First-principles data

[r2SCAN meta-GGA] YInO3 (Ia-3), substitutionally disordered alloy: mixing energy = 34.2 meV/atom, interaction parameter = 0.342 eV per shared site, density = 5.96 g/cm³, volume above Vegard's law = 0.3 %
[r²SCAN with HSE06 band edges] NaCdAs (Pnma), In_Cd defect, in the growth limit that most favours this defect: formation energy with Fermi level in mid gap = -0.17 eV
[r2SCAN meta-GGA] V0.733W0.267B (Cmcm), substitutionally disordered alloy: mean nearest neighbour distances (V–B) = 2.27 Å, mean nearest neighbour distances (W–B) = 2.30 Å
[r²SCAN with HSE06 band edges] SrY2O4 (Fd-3m), Mg_Y defect: unpaired electrons (charge +1) = 0.00, unpaired electrons (charge 0) = 1, unpaired electrons (charge -1) = 0.00